DFT results

P6/mmm YCu5(0001) on R-3c GaF3(0001)
functional: r²SCAN+rVV10 with HSE06 band edges
remark: this method failed a lab check: a barrier's change between two metals on one substrate
Schottky barrier to the conduction band: 0.24 eV
Schottky barrier to the valence band: 7.52 eV

I4/mcm TiSb2(101) on C2/c Y2SiO5(20-1)
functional: r²SCAN+rVV10 with HSE06 band edges
remark: this method failed a lab check: a barrier's change between two metals on one substrate
Schottky barrier to the conduction band: 2.48 eV
Schottky barrier to the valence band: 4.08 eV

amorphous La0.6Lu0.4O1.5 on monolayer MoS2
functional: r²SCAN with hybrid band edges
remark: a learned potential made the glass; this method failed its lab check
conduction-band offset ΔEc (insulator relative to the semiconductor): 3.672 eV
valence-band offset ΔEv (hole barrier): -0.515 eV

I4/mmm TiAl3(112) on F-43m AlAs(110)
functional: r²SCAN+rVV10 with HSE06 band edges
remark: this method failed a lab check: a barrier's change between two metals on one substrate
Schottky barrier to the conduction band: 0.74 eV
Schottky barrier to the valence band: 1.24 eV

Al-ended LiAlO2 (101) with a TiAl (101) overlayer
functional: r²SCAN+rVV10 with HSE06 band edges
Schottky barrier to the conduction band: 2.62 eV

Im-3m Ta(110) on C2/c Nb2O5(001)
functional: r²SCAN+rVV10 with HSE06 band edges
remark: this method failed a lab check: a barrier's change between two metals on one substrate
Schottky barrier to the conduction band: 0.55 eV
Schottky barrier to the valence band: 3.56 eV

I4/mcm Mo2B (001) contact on I-42d SiO2 (001)
functional: r²SCAN+rVV10 with HSE06 band edges
remark: this method failed a lab check: a barrier's change between two metals on one substrate
Schottky barrier to the conduction band: 3.14 eV
Schottky barrier to the valence band: 4.69 eV

P6/mmm HfB2 (0001) contact on P6_3/mmc InSe (0001)
functional: r²SCAN+rVV10 with HSE06 band edges
remark: this method failed a lab check: a barrier's change between two metals on one substrate
Schottky barrier to the conduction band: 0.54 eV
Schottky barrier to the valence band: 0.58 eV

amorphous Si0.6Al0.4O1.8 on 4H-SiC
functional: r²SCAN with hybrid band edges
remark: a learned potential made the glass; this method failed a lab check: barrier for electrons
conduction-band offset ΔEc (insulator relative to the semiconductor): 2.058 eV

Y (10-10)/MoSSe monolayer (Se side down)
functional: r²SCAN+rVV10 with HSE06 band edges
remark: this method failed a lab check: a barrier's change between two contacts, against spectra
Schottky barrier to the conduction band: 0.666 eV
Schottky barrier to the valence band: 1.281 eV

GdSi on ZnS(110)
functional: r²SCAN with HSE06 band edges
remark: this method failed a lab check: a barrier's change between two contacts on one III–V crystal; this method failed a lab check: a barrier's change between two nitrides or other such compounds on Si or Ge; 4f levels left out
Schottky barrier to the conduction band: 2.14 eV
Schottky barrier to the valence band: 1.22 eV

Ge (001)/V3Sn interface
functional: r²SCAN with HSE06 band edges
remark: this method failed its lab check
Schottky barrier to the conduction band: 0.57 eV
Schottky barrier to the valence band: 0.08 eV

AlP (110)/NiGe interface
functional: r²SCAN with HSE06 band edges
remark: this method failed a lab check: a barrier's change between two contacts on one III–V crystal; this method failed a lab check: a barrier's change between two nitrides or other such compounds on Si or Ge
Schottky barrier to the conduction band: 0.83 eV
Schottky barrier to the valence band: 1.43 eV

SrF2 (111) with a CoAl (110) overlayer
functional: r²SCAN+rVV10 with HSE06 band edges
Schottky barrier to the conduction band: 3.18 eV

4H-SiC (000-1)/ZrPd3 interface
functional: r²SCAN with HSE06 band edges
remark: this method failed its lab check
Schottky barrier to the conduction band: 1.27 eV
Schottky barrier to the valence band: 1.86 eV

AlGaN2 (000-1)/ScAg interface
functional: r²SCAN with HSE06 band edges
remark: this method failed its lab check
Schottky barrier to the conduction band: 1.31 eV
Schottky barrier to the valence band: 2.87 eV

amorphous Ga0.7Ta0.3O1.8/InP
functional: r²SCAN with hybrid band edges
remark: a learned potential made the glass; this method failed its lab check
conduction-band offset ΔEc (insulator relative to the semiconductor): 1.548 eV
valence-band offset ΔEv (hole barrier): 2.777 eV

diamond (110)/YC2 interface
functional: r²SCAN with HSE06 band edges
remark: this method failed its lab check
Schottky barrier to the conduction band: 4.14 eV
Schottky barrier to the valence band: 1.16 eV

HfC on ZnO(0001)
functional: r²SCAN with HSE06 band edges
remark: this method failed its lab check
Schottky barrier to the conduction band: -0.45 eV
Schottky barrier to the valence band: 2.95 eV

Tl(0001) on AlF3(10−10) (rhombohedral trifluoride structure)
functional: r²SCAN+rVV10 with HSE06 band edges
Schottky barrier to the conduction band: 1.38 eV

6H-SiC (0001)/HfC interface
functional: r²SCAN with HSE06 band edges
remark: this method failed its lab check
Schottky barrier to the conduction band: 1.20 eV
Schottky barrier to the valence band: 1.71 eV

R-3m PtCoO2 (01-12) contact on P-3m1 HfS2 (0001)
functional: r²SCAN+rVV10 with HSE06 band edges
remark: this method failed a lab check: a barrier's change between two metals on one substrate
Schottky barrier to the conduction band: 0.27 eV
Schottky barrier to the valence band: 1.58 eV

Fd-3m LaPt2 (110) contact on Fm-3m CaF2 (110)
functional: r²SCAN+rVV10 with HSE06 band edges
remark: this method failed a lab check: a barrier's change between two metals on one substrate
Schottky barrier to the conduction band: 2.82 eV
Schottky barrier to the valence band: 6.67 eV

MgAl2O4 (001) with a Li (110) overlayer
functional: r²SCAN+rVV10 with HSE06 band edges
Schottky barrier to the conduction band: 1.68 eV